DFT-r2SCAN gives ordered Ba<sub>0.5</sub>Ca<sub>0.5</sub>Ag<sub>2</sub> in Pmmm ((1,1) superlattice) a mean distance from Ca to its 12 nearest neighbours of 3.394 Å.
DFT-r2SCAN predicts that ordered Sr<sub>1.5</sub>Ca<sub>1.5</sub>Zn in Pmma ((2,2) superlattice) has a mean distance from Ca to its 12 nearest neighbours of 3.814 Å.